the reaction Ru(cymene)(tmm)(g) + 7 N2H4(g) → Ru(s) + 14 HCN(g) + 17 H2(g) (cymene: p-cymene, tmm: trimethylenemethane) was studied in rev-vdW-DF2 (remark: this method missed its lab check, putting depositions too far uphill), where its electronic reaction energy equals 17.30 eV, its reaction free energy with each gas at 1 bar (200 °C) equals -2.73 eV, its reaction free energy with each gas at 1 bar (300 °C) equals -5.94 eV and its reaction free energy with each gas at 1 bar (400 °C) equals -9.20 eV.
the reaction MoF5(g) + 5/2 CH3CH(CH3)OH(g) → Mo(s) + 5/2 CH3C(CH3)O(g) + 5 HF(g) was studied in rev-vdW-DF2 (remark: this method missed its lab check, putting depositions too far uphill), where its electronic reaction energy equals 2.46 eV, its reaction free energy with each gas at 1 bar (200 °C) equals -0.53 eV, its reaction free energy with each gas at 1 bar (300 °C) equals -1.09 eV and its reaction free energy with each gas at 1 bar (400 °C) equals -1.66 eV.
the reaction Ni(CH2CHCH2)Cp(g) + 2 SiH3Cl(g) → NiSi2(s) + 4 C2H2(g) + 3 H2(g) + 2 HCl(g) was studied in optB88-vdW//rev-vdW-DF2 (remark: this method missed its lab check, putting depositions too far uphill), where its electronic reaction energy equals 8.38 eV, its reaction free energy with each gas at 1 bar (200 °C) equals 3.82 eV, its reaction free energy with each gas at 1 bar (300 °C) equals 2.99 eV and its reaction free energy with each gas at 1 bar (400 °C) equals 2.16 eV.
the reaction MoF6(g) + 7/2 SiH4(g) → MoSi2(s) + 3/2 SiF4(g) + 7 H2(g) was studied in RPBE//rev-vdW-DF2 (remark: this method missed its lab check, putting depositions too far uphill), where its electronic reaction energy equals -7.21 eV, its reaction free energy with each gas at 1 bar (200 °C) equals -9.26 eV, its reaction free energy with each gas at 1 bar (300 °C) equals -9.65 eV and its reaction free energy with each gas at 1 bar (400 °C) equals -10.06 eV.
Within rev-vdW-DF2, the reaction IrH(PF3)4(g) + 5/2 [Al(N(CH3)2)3]2(g) → IrAl(s) + 4 AlF3(g) + 15 CH3NCH2(g) + 2 H2(g) + 4 PH3(g) (remark: this method missed its lab check, putting depositions too far uphill) is found to have an electronic reaction energy of 17.34 eV, a reaction free energy with each gas at 1 bar (200 °C) of -2.67 eV, a reaction free energy with each gas at 1 bar (300 °C) of -6.24 eV and a reaction free energy with each gas at 1 bar (400 °C) of -9.79 eV.
Within r2SCAN+rVV10//rev-vdW-DF2, the reaction IrF6(g) + 3 CH3CH2I(g) → Ir(s) + 3 C2H2(g) + 6 HF(g) + 3 HI(g) (remark: this method missed its lab check, putting depositions too far uphill) is found to have an electronic reaction energy of 4.67 eV, a reaction free energy with each gas at 1 bar (200 °C) of -1.56 eV, a reaction free energy with each gas at 1 bar (300 °C) of -2.69 eV and a reaction free energy with each gas at 1 bar (400 °C) of -3.83 eV.
Within rev-vdW-DF2, the reaction Rh(C2H4)2(acac)(g) + 23/2 O3(g) → Rh(s) + 2 C2H4(g) + 5 CO2(g) + 23/2 O2(g) + 7/2 H2O(g) (acac: acetylacetonate) (remark: this method missed its lab check, putting depositions too far uphill) is found to have an electronic reaction energy of -38.45 eV, a reaction free energy with each gas at 1 bar (200 °C) of -45.01 eV, a reaction free energy with each gas at 1 bar (300 °C) of -46.39 eV and a reaction free energy with each gas at 1 bar (400 °C) of -47.73 eV.
the reaction 1/4 NiSi(s) + SiHCl3(g) → 1/4 NiSi2(s) + 3/4 SiCl4(g) + 1/2 H2(g) was studied in optB88-vdW//rev-vdW-DF2 (remark: not checked against measurements), where its electronic reaction energy equals 0.03 eV, its reaction free energy with each gas at 1 bar (200 °C) equals -0.04 eV, its reaction free energy with each gas at 1 bar (300 °C) equals -0.05 eV and its reaction free energy with each gas at 1 bar (400 °C) equals -0.06 eV.
Within rev-vdW-DF2, the reaction TaCl5(g) + 3/2 Si3H8(g) → TaSi2(s) + 5/2 SiCl2(g) + 6 H2(g) (remark: this method missed its lab check, putting depositions too far uphill) is found to have an electronic reaction energy of 1.43 eV, a reaction free energy with each gas at 1 bar (200 °C) of -2.19 eV, a reaction free energy with each gas at 1 bar (300 °C) of -2.86 eV and a reaction free energy with each gas at 1 bar (400 °C) of -3.54 eV.
the reaction 3/2 [RhCl(CO)2]2(g) + 11/4 Si2H6(g) → Rh3Si4(s) + 3/2 SiCl2(g) + 6 CO(g) + 33/4 H2(g) was studied in RPBE//rev-vdW-DF2 (remark: this method missed its lab check, putting depositions too far uphill), where its electronic reaction energy equals -0.28 eV, its reaction free energy with each gas at 1 bar (200 °C) equals -7.62 eV, its reaction free energy with each gas at 1 bar (300 °C) equals -9.00 eV and its reaction free energy with each gas at 1 bar (400 °C) equals -10.37 eV.